Simulation summary

Within LDA, trigonal AuInO₂ in P3m1 is found to have an electronic DOS in a window of about ±0.2 eV centered on the Fermi energy of 0.538 states/eV per atom and a Fermi velocity averaged over the Fermi surface of 1.118 10⁵ m/s.
Within LDA, cubic Pt₂CuPb in Fm3̄m is found to have an electronic DOS in a window of about ±0.2 eV centered on the Fermi energy of 0.558 states/eV per atom and a Fermi velocity averaged over the Fermi surface of 6.729 10⁵ m/s.
tetragonal InScN₂ in P4/mmm was studied in SevenNet-l3i5 (machine-learned potential), where its cell volume per atom equals 12.3 Å^3/atom.
Within WC, trigonal NaGe₂ in P3̄m1 is found to have a lowest zone-center optical phonon frequency (negative if imaginary) of 113.5 cm^-1.
Within PBE, ZrTiSi2 in Pmc21 is found to have a cell volume per atom of 16.4 Å^3/atom.
Within MACE-MPA-0 (machine-learned potential), rhombohedral HgB₂ZrO₆ in R3̄ is found to have a lowest zone-center optical phonon frequency (negative if imaginary) of 86.99 cm^-1.
CaTiO2Se in P3m1 was studied in GW (G₀W₀@PBEsol), where its calculated Eg^dir equals 2.533 eV.
orthorhombic NiCu₃ in Pmmm (biaxially strained by -3.6% in the (001) plane) was studied in PBE, where its cell volume per atom equals 11.3 Å^3/atom.